Rb$_{2}$Li$_{2}$RhO$_{4}$ [C2/m] (constrained to the K$_{2}$Li$_{2}$RhO$_{4}$ lattice) was studied in DFT-HSE06, where its net spin moment equals 0.11 Bohr magnetons per atom. Within v2-sregTM, FePd$_{2}$Rh [I$\bar{4}$m2] is found to have a net spin moment of 1.05 Bohr magnetons per atom.